[rev-vdW-DF2] Al(CH3)F2 adsorbed on Pt(111) (remark: a bond is so stretched that an adsorbate may be little more than its pieces): smallest bond length between Al of the adsorbate and Pt of the surface = 2.41 Å, smallest bond length between C of the adsorbate and Pt of the surface = 2.12 Å, C–H bond distance in the adsorbate = 1.10 Å, Al–F bond distance in the adsorbate = 1.67 Å